Simulation summary

crystal & symmetry & system & method & remark & result \\
\hline
bare p(2×2) buckled-dimer (100) surface of silicon modified by adding 10.2 hydrogen atoms per square nanometer & - & recoil ejection of H from the surface, individual trajectory of hydrogen recoiling perpendicularly outward from the very top of the slab, initial kinetic energy 3.694 eV, 1 H–Si bond to the surface, 0 K, 1.18 nm² cell & r2SCAN molecular dynamics & - & normal translational energy En of H at time 2.14 fs 2.60 eV; normal translational energy En of H at time 4.94 fs 1.19 eV; normal translational energy En of H at time 9.15 fs 0.52 eV; normal translational energy En of H at time 15.17 fs 0.25 eV \\
reconstructed bare monoclinic HfO2(001) with O then replaced by 2 F at 0.9 per nm² & - & recoil ejection of Hf from the surface, Hf given momentum along the outward surface normal, 5 Hf-O and 1 Hf-F bonds to the rest of the surface, Δz = 1.20 Å below the highest atom, 1.06 nm² cell, 0 K & r2SCAN+rVV10 on r2SCAN geometries & not checked against measurements & ΔE for removal of neutral Hf to infinity (all atoms frozen) 25.12 eV \\
amorphous mixed oxide of indium, gallium and zinc in the atomic proportions 5:1:6 & - & O atom (bonded to 1 In and 3 Zn at 1.91 to 2.05 Å), quenched structure 7, no defects & r2SCAN with semicore states & such values missed their lab check; a learned potential made the glass & oxygen-17 quadrupolar coupling C_Q -2.97 MHz \\
w-aluminum nitride & - & pair made of substitutional zirconium on the aluminum site and substitutional germanium on the aluminum site, charge +1, spin 1/2, about Cs symmetry, nucleus: Zr with 5 N at 2.04 to 2.71 Å, part of the defect and with the most spin & DD-PBE0 on HSE06 geometries & hardly checked against measurements for such a metal; this charge is never the stable one; the orbital term is left out, and may be large; the isotropic part lacks core polarization & Zr-91 spin-dipolar hyperfine constant A_dip (A∥ = A_iso + 2A_dip) 19.9 MHz \\
MoSi2 & I4/mmm & Si vacancy & PBEsol + dilute-defect thermodynamics & the same calculation in r2SCAN missed its lab check on diffusion in compounds; may not be converged with the cell's size & apparent defect formation energy at 300 °C, stoichiometric composition 2.37 eV; apparent defect formation energy at 300 °C, 0.2 at.% excess Mo 0.70 eV; apparent defect formation energy at 300 °C, 0.2 at.% excess Si 3.56 eV \\
the second intermediate in the aqueous cleavage of the Si-Si bond of SiH3-SiH3 (a cluster model of silicon) by F⁻ & - & 2 further explicit waters, etchant at 1 mol/L, associative path; at this point: with the bond broken and a new group on the center & B3LYP-D4/C-PCM & - & internuclear distance of the scissile Si–Si bond to the leaving group 3.866 Å; length of the new Si-F bond 1.637 Å; angle between the newly bound group and the leaving group at the reaction center 79 ° \\
low-cristobalite SiO2 (101) facet terminated by single silanols at 4.9/nm² & - & C atom (in a molecule with no bond to the surface; bonded to 3 H and Si) of intact adsorbed SiMe(OMe)3, areal coverage of 0.61 per square nanometer & r2SCAN ΔSCF on r2SCAN+rVV10 geometries & its lab check passed, but had no case like this & C 1s binding energy (referenced to the vacuum level of the adsorbate-free surface, calibrated to one measured line) 290.88 eV \\
4H-silicon carbide & P63mc & pair made of substitutional chlorine on the carbon site and substitutional arsenic on the silicon site, Si on h and C on k, m = 0 μB at charge +2, m = 1 μB at charge +1, q = +1 in a metastable configuration & HSE06 hybrid DFT & - & transition level ε(+/2+) measured from the VBM 2.40 eV; transition level ε(+/2+) measured down from the CBM 0.74 eV \\
2H-MoS2 (P63/mmc) with C on 2.08% of the S sites (7.7×10²⁰ cm⁻³) & - & bulk layered crystal, periodic array of neutral dopants, at the undoped r2SCAN+rVV10 lattice, no spin-orbit coupling & LAK on r2SCAN+rVV10 geometries & not checked against measurements & ratio of doped to undoped valence-band velocity, folding-corrected, at the level for one hole per dopant 0.76; percentage of spectral weight left in the unfolded valence band at the level reached if each dopant contributed one hole 81 %; valence-band weight on C at the depth one hole per dopant would empty the band to 1.8 %; pre-doping valence-band weight on the substituted host atom at the energy reached by one hole per dopant 0.6 % \\
reaction MoCp2Cl2* → Mo(cyclo[CCHCHCHCH])CpCl2* + H* on Mo(110) precovered with 11.4 H per nm² & - & 1.75 nm² surface supercell & harmonic transition-state theory on rev-vdW-DF2 & this method missed its lab check on clean surfaces' barriers; any barrier to entering the layer is left out; may be too fast, as any rise to the separated fragments isn't counted & log₁₀ of the reaction probability per gas-surface collision at 300 °C, without blocking by the layer 0.0 \\
gaseous CCl3O & - & name: trichloromethoxy radical & binary-encounter-Bethe (BEB) theory on G0W0 levels//ωB97X-D3(BJ) & not checked against measurements & total cross section for ionization by electron impact at 100 eV 12.5 Å²; total cross section for ionization by electron impact at 200 eV 9.96 Å²; total cross section for ionization by electron impact at 500 eV 5.85 Å²; total cross section for ionization by electron impact at 1000 eV 3.54 Å² \\
interstitial Au in a-SiN:H with 20 at.% H & - & mean of per-cell minimum-energy sites & r2SCAN meta-GGA & not checked against measurements; the glass is a bond-switching model; the guest binds to a flaw of the glass in some cells & transition level ε(−/+) measured from the VBM 2.02 eV \\
amorphous indium zinc oxide with an atomic In:Zn ratio of 5:1 & - & O atom (bonded to 4 In; 2.95 Å from the defect) at interstitial H (charge -1; as a hydroxyl; nearest metals Zn at 2.5 Å, In at 2.6 Å, In at 2.6 Å, In at 2.7 Å and In at 3.1 Å) & HSE06 on r2SCAN geometries & such values missed their lab check; a learned potential made the glass; it may ionize in a larger cell; metals trap two of the electrons, and in HSE06 such forms are almost never as stable as charge +1; includes a lasting rearrangement of the glass & oxygen-17 quadrupolar coupling C_Q 3.06 MHz \\
subsurface boron occupying an interstitial position in W(100) & - & 1.2 B atoms/nm², lowest-energy site 2.15–4.3 Å below the surface & BEEF-vdW on rescaled rev-vdW-DF2 geometries & the same calculation in rev-vdW-DF2 missed its lab check on pure metals & ΔE_abs for BH3(g) → B(abs) + 3/2 H2(g) (negative if exothermic) 0.90 eV; energy referenced to boron adsorbed on the surface 3.20 eV \\
germanium-I & - & pair made of substitutional sulfur and substitutional boron, total magnetic moment 0 μB for q = +1 and 1 μB for q = 0 & r2SCAN meta-GGA & - & offset ΔQ of the potential energy curve minima for charge states +1 and 0 3.10 amu^½ Å; largest single-atom relaxation between charge states +1 and 0 0.22 Å \\
gaseous ReOCl3 & - & name: trichlorooxorhenium & binary-encounter-Bethe (BEB) theory on G0W0 levels//ωB97X-D3(BJ) & not checked against measurements & total electron ionization (EI) cross-section maximum 16.2 Å²; electron energy at the ionization cross section maximum 74 eV \\
O dangling bond (backed by three Hf) with added H near the interface of amorphous HfO2 on monolayer WS2 & - & distance from interface 1 into the amorphous HfO2: 1.9 Å & HSE06+D3(BJ) & one site in one model & net spin magnetic moment in charge state 0 0.00 Bohr magnetons \\
the reaction Al(N(CH3)2)Cl* → Al(N(CH3)2)* + Cl* on Al/Cu-terminated η2-CuAl(001) (axes b < c < a) & - & - & RPBE//rev-vdW-DF2 & this method puts whole depositions too far uphill & ΔE_rxn (species adsorbed separately) 0.27 eV \\
SiO2 on Si3N4 & - & Si atom (bonded to 3 O at 1.63 to 1.65 Å and 1 Si at 2.43 Å; 1.4 Å from the defect's centre; 4.5 Å into the amorphous SiO2 from the interface) at an O vacancy (charge 0; 5.2 Å into the amorphous SiO2 from the interface) in a stack & PBEsol ΔSCF on HSE06 geometries & atoms' shifts narrowly missed their lab check; one small model of the interface; the frozen core made Si's shifts 12% too large in test molecules & Si 2p BE shift vs. the same atom without the defect -0.57 eV; initial-state term of ΔEB(Si 2p) relative to the same atom in the defect-free model -0.12 eV; contribution of final-state screening to the silicon 2p XPS shift compared with the same atom without the defect -0.45 eV \\
hydrogenated amorphous silicon, with 10% H (modelled as H12Si108) & - & reaction Si-H + CH3OH → Si-OCH3 + H2 of one molecule with one Si-H bond, at one 1.5 Å bond picked for a low transition state, with the attacked Si bonded to H at 1.50, Si at 2.32, Si at 2.36 and Si at 2.37 Å, and the leaving H to 1 Si & r2SCAN+rVV10 & this method missed its lab check on reaction energies; a learned potential made the glass; some cells of the glass have a lower form & reaction energy (relative to the gas-phase molecule and pristine glass, by-product in the gas phase, negative if exothermic) -0.72 eV \\
amorphous mixed oxide of indium, gallium and zinc in the atomic proportions 2:1:2 & - & Zn atom (bonded to 4 O; 3.78 Å from the defect) at an O vacancy holding one H (charge -1; as H on metal; the missing O was bonded to 2 In and 1 Ga; nearest metals Ga at 1.6 Å, In at 1.6 Å, In at 2.8 Å, Ga at 3.2 Å and Zn at 3.5 Å) & r2SCAN meta-GGA & not checked against measurements; a learned potential made the glass; it may ionize in a larger cell; metals trap two of the electrons, and in HSE06 such forms are almost never as stable as charge +1; without the cell's charged background, about 0.2 eV higher per unit of positive charge; with the core hole its sign may differ & initial-state zinc 1s core-electron binding energy minus its mean value in the film without defects 0.12 eV; Zn 1s BE shift (initial state only, same atom, defective minus pristine) 0.23 eV \\
hydrogen interstitial near the heterointerface of an amorphous Y2O3 film on amorphous SiO2 & - & z = 3.8 Å into a-Y2O3 (z = 0 at interface 1), nearest bonded atoms 1 O at q = +2 and 3 Y at q = -1 & HISS & one site in one model; includes a wider rearrangement of the stack; a charge may be bound only by the small cell; its depth differs with its charge; the same calculation in HSE06 missed its lab check & thermodynamic charge-state transition energy (+2/+1) measured from the valence band top of amorphous Y2O3 1.00 eV \\
an O vacancy near the interface of SiO2 on Si(001) (model 3) & - & 5.7 Å into the amorphous SiO2 from interface 1, total charge 0, reaction: Si-Si + a free H atom → Si• + H-Si, or a bridge of H & r2SCAN+rVV10 & one path at one site in one model; not checked against measurements & reverse barrier 1.70 eV \\
cubic diamond (carbon) & - & pair made of a vacancy and substitutional aluminum, charge -2, spin 1/2, about C2h symmetry, nucleus: C with 4 C at 1.52 to 1.56 Å, 1.52 Å from the atom with the most spin, mean of 4 alike & DD-PBE0 on HSE06 geometries & - & isotropic HFCC for ¹³C -5.40 MHz; dipolar ¹³C hyperfine coupling constant T (A∥ = a_iso + 2T) 1.62 MHz; Voronoi spin population of the atom 0.006 electrons \\
amorphous indium zinc oxide with an atomic In:Zn ratio of 1:2 & - & Zn atom (bonded to 4 O; 3.51 Å from the defect) at an O vacancy (charge +2; the missing O was bonded to 1 In and 3 Zn; nearest metals Zn at 2.5 Å, In at 2.8 Å, Zn at 2.9 Å, Zn at 3.0 Å and Zn at 3.1 Å) & HSE06 on r2SCAN geometries & such values missed their lab check; a learned potential made the glass & QCC C_Q for Zn-67 11.0 MHz \\
Ru(C2H5)Cp(CO)2* → Ru(CH3CH)Cp(CO)2* + H* on Ru(10-15) precovered with 8.9 CO per nm² & - & 1.69 nm² surface supercell & rev-vdW-DF2 & this method missed its lab check on clean surfaces' barriers & activation barrier relative to the adsorbed reactant 0.12 eV \\
beryllium selenide & F-43m & [100] tensile deformation with full transverse and shear relaxation & r2SCAN meta-GGA & past the first instability in r2SCAN & ε_trans along [010] at ε_axial = +30% -3.8 %; ε_trans along [010] at ε_axial = +32.5% -3.8 %; ε_trans along [010] at ε_axial = +35% -3.8 %; ε_trans along [010] at ε_axial = +37.5% -3.7 %; ε_trans along [010] at ε_axial = +40% -3.5 %; ε_trans along [010] at ε_axial = +42.5% -3.4 % \\
theta-alumina & - & pair made of the aluminum vacancy and substitutional magnesium on the aluminum site, charge -1, spin 3/2, on the Al site with 4 O at a mean 1.77 Å and the Al site with 6 O at a mean 1.93 Å, about Cs symmetry, nucleus: O with 3 Al at 1.89 to 1.91 Å and 1 O at 2.17 Å, 5.57 Å from the atom with the most spin & r2SCAN on HSE06 geometries & the ground state is unsure & ¹⁷O quadrupole coupling constant -7.70 MHz; Voronoi spin population of the atom 0.515 electrons \\
substitutional Ga at the Si site 0.7 Å below the Si/Ti-terminated TiSi(210) surface & - & b < c < a setting & RPBE on rescaled rev-vdW-DF2 geometries & the same calculation in rev-vdW-DF2 missed its lab check on pure metals & Ga-on-Si defect formation energy E_f (chemical potentials: gas-phase GaH3 − 3/2 H2 for Ga, elemental solid for Si) -0.53 eV; segregation energy relative to the equivalent site 5.0 Å below the surface (negative if this site is favored) -0.03 eV \\
amorphous mixed oxide of indium, gallium and zinc in the atomic proportions 1:4:1 & - & Ga atom (bonded to 5 O; to 6 O without the defect; 3.35 Å from the defect) at interstitial H (charge -1; as a hydroxyl; nearest metals Ga at 2.4 Å, Ga at 2.5 Å, Ga at 2.6 Å, Ga at 3.0 Å and In at 3.1 Å) & HSE06 on r2SCAN geometries & such values missed their lab check; a learned potential made the glass; metals trap two of the electrons, and in HSE06 such forms are almost never as stable as charge +1 & ⁷¹Ga quadrupole coupling constant (C_Q) 23.3 MHz \\
amorphous Si3N4 with 4.3 × 10¹⁴ F/cm² and 4.3 × 10¹⁴ NH/cm² & - & etch step (*N)2(*NH)SiF + COF2(g) → (*N)2SiF2 + *NH(COF) (COF2 breaking the Si-N back bond (to *NH)), 1.16 nm² slab cell, reaction at the Si with starting bonds of 1.59 Å to F and 1.69, 1.80 and 1.84 Å to N, of which the 1.69 Å one is cleaved & transition-state theory on r2SCAN+rVV10 & this method missed its lab check on barriers; its edge-sharing tetrahedra may be unusually reactive; one patch of a glass that a learned potential made; one site of one small amorphous model; the path runs on past a lower adduct; the surface is metastable, as it has a lower form & log₁₀[r(1 Torr, 25 °C)/s⁻¹] for reaction from the gas phase (r per free site) -23.8; log₁₀[r(1 Torr, 250 °C)/s⁻¹] for reaction from the gas phase (r per free site) -13.4; log₁₀[r(1 Torr, 600 °C)/s⁻¹] for reaction from the gas phase (r per free site) -7.8; log10 of the forward rate constant (s⁻¹) at 25 °C, starting from the adsorbed reactant -19.6; log10 of the forward rate constant (s⁻¹) at 250 °C, starting from the adsorbed reactant -6.6; log10 of the forward rate constant (s⁻¹) at 600 °C, starting from the adsorbed reactant 0.2 \\
short-circuited TaN(111)/Al0.86B0.14N(0001)/TaN(111) capacitor with a wurtzite film and Ta-terminated electrodes & - & 8-cation-plane film, zigzag-chain ordered alloy, rock-salt TaN electrodes strained in-plane to match the film, single domain, plane 1 at the interface that P points away from & r2SCAN+rVV10 & not checked against measurements; an interface reacted & PDOS of cation plane 1 at the Fermi level 0.0079 per eV per cation; PDOS of cation plane 2 at the Fermi level 0.00070 per eV per cation; PDOS of cation plane 3 at the Fermi level 7.6e-05 per eV per cation; PDOS of cation plane 4 at the Fermi level 1.3e-05 per eV per cation; PDOS of cation plane 5 at the Fermi level 4.6e-05 per eV per cation; PDOS of cation plane 6 at the Fermi level 0.00030 per eV per cation \\